DFT results

SSeSn, free-standing 2D crystal
functional: GGA-PBEsol
formation energy per atom: -0.1 eV/atom